First-principles data

Task: estimate the r2SCAN result for Hg2AsBr (#166).
Answer: average DOS within approximately ±0.2 eV of the Fermi level 0.309 states/eV per atom and ⟨vF⟩ 6.730 10⁵ m/s

Task: estimate the PBE result for VPtTe4 (#10).
Answer: magnetic moment per atom 0.28 Bohr magnetons per atom

Task: estimate the LDA result for HfTiO4 (#119) (biaxially strained by +2.4% in the (001) plane, cell otherwise fixed).
Answer: avg. NN distance rNN 1.990 Å, minimum first-shell coordination distance d_min of O 1.962 Å and longest O bond length in the first coordination shell 2.118 Å

Task: estimate the LDA result for Sc3Al2InN6 (#12).
Answer: conduction-band effective mass 0.25 mₑ

Task: estimate the HSE06 result for Ca2TiZrO6 (#123) (under 4 GPa).
Answer: computed smallest direct gap 4.080 eV

Task: estimate the PBE result for BeCo2O3 (#44) (biaxially strained by -3% in the (001) plane) (remark: doubtful).
Answer: half-trace of the in-plane stress tensor (compression negative) -3.944 GPa

Task: estimate the LDA result for BaSrFeH6 (#216).
Answer: enthalpy of formation -0.65 eV atom⁻¹

Q: What does PET-OMat-S (machine-learned potential) give for Mg14ZnSn (#38)?
A: The enthalpy of formation is -0.02 eV atom⁻¹.

Task: estimate the PBEsol result for an ultrathin sheet of BiInSe2Te (remark: doubtful).
Answer: electron affinity 4.86 eV

Task: estimate the PBE0@PBE result for rutile GeO2 (#136) (uniaxial strain ε = -2.4% along [001]).
Answer: computed smallest direct gap 4.461 eV
Experimentally, unstrained GeO2 (rutile, P42/mnm) has a band gap of 4.68 eV.

Q: What does WC give for LuTaO4 (#65)?
A: The computed smallest direct gap is 2.608 eV.

Q: What does RPBE give for Ni2In-type MnNiGe (uniaxial strain ε = +3% along [1-100])?
A: The magnetic moment per atom is 1.06 Bohr magnetons per atom.

Task: estimate the PET-OMat-S (machine-learned potential) result for Al3Ga2PAs4 (R3m) (remark: without LO-TO splitting).
Answer: highest-frequency Γ mode without LO–TO splitting 422 cm^-1

Task: estimate the PBE result for perovskite RbMnF3 (remark: doubtful: it includes the strain energy of another functional's geometry).
Answer: enthalpy of formation -2.58 eV atom⁻¹

Q: What does PBE+D3(BJ) give for orthorhombic SiS2 (biaxially strained by +1.6% in the (001) plane)?
A: The directionally averaged hole effective mass (harmonic mean) is 1.652 mₑ, the elastic strain energy is 0.915 meV per atom and the half-trace of the in-plane stress tensor (compression negative) is 0.361 GPa.

Task: estimate the PET-MAD-S 1.6 (machine-learned potential) result for PbGe2Se3 (#164).
Answer: volume per atom 24.8 Å3/atom

Task: estimate the HSE06@PBE result for Pb3HfSn2O9 (P4/mmm).
Answer: computed smallest direct gap 3.736 eV

Q: What does r2SCAN give for SiGe (#40) (uniaxial strain ε = +0.8% along [100])?
A: The volume per atom is 21.4 Å3/atom.

Task: estimate the PBE result for α-PbO2-type ZnF2.
Answer: length of lattice vector a 4.760 Å, b-axis length 5.786 Å, c lattice constant 5.247 Å, mass per unit volume 4.752 g cm⁻³ and avg. NN distance rNN 2.035 Å
When ZnF2 (phase not stated) is measured, the density is 4.95 g/cm³ (tetragonal).

Q: What does SevenNet-l3i5 (machine-learned potential) give for SnSrZr2O6 (#123)?
A: The volume per atom is 14.8 Å3/atom.

Q: What does MACE-MPA-0 (machine-learned potential) give for FePd2Ni3 (#99) (remark: without LO-TO splitting)?
A: The highest-frequency Γ mode without LO–TO splitting is 243 cm^-1.

Task: estimate the PET-OMAD-S (machine-learned potential) result for TiNb3Al2C2 (#164) (biaxially strained by +2% in the (0001) plane).
Answer: volume per atom 14.5 Å3/atom

Task: estimate the PET-OMAD-S (machine-learned potential) result for Cd3STe2 (#119) (biaxially strained by +1% in the (100) plane).
Answer: elastic strain energy 1.423 meV per atom and half-trace of the in-plane stress tensor (compression negative) 0.733 GPa

Q: What does PBE give for MgCdTe2 (#160)?
A: The min. optical phonon freq. at Γ (imag. as negative) is 33.50 cm^-1.